DFT results

- PtRhCo8 (P4/m, #83), biaxially strained by +3% in the (001) plane, cell otherwise fixed: DFT (PBEsol) (remark: doubtful) energy relative to the unstrained cell 29.87 meV/atom
- Cs2PdF3Br (Amm2, #38), -2.25% biaxial strain parallel to (001): SevenNet-0+D3(BJ) (machine-learned potential) energy relative to the unstrained cell 2.947 meV/atom, mean in-plane stress, positive in tension -0.811 GPa